compound  space group  system  functional  remark  conduction-band effective mass [m0]
Bi₂O₆SrTi  R3  at 3 GPa  SG4  doubtful  1.62
post-perovskite MgGeO3  Cmcm  +1% biaxial strain in the (001) plane, other dimensions held  TASK  -  0.35
AsBiPbSe₅  P1̄  -  PBEsol  -  0.30
GeS₆Sn₂  R3̄  -  r2SCAN+rVV10  -  0.42
BeCu₂S₄Si  Aem2  -  r²SCAN  -  0.46
MgSnP2O8  C2/m  -  PBEsol  -  0.55
C₂₀H₂₀S₂  P1̄  at 2 GPa  rMGGAC  doubtful  2.44
As₆B₇N  I4̄m2  -  AK13  -  0.40